With r2SCAN meta-GGA, we obtain for F_O–S_O in monoclinic hafnium oxide in P2_1/c, No. 14 (charge -1, on the O site with 3 Hf at 2.04 to 2.14 Å) (remark: such values missed their lab check) an initial-state chemical shift of the O 1s binding energy with respect to the defect-free host, averaged over 2 atoms located 4.0 Å from the center of the defect of -0.19 eV.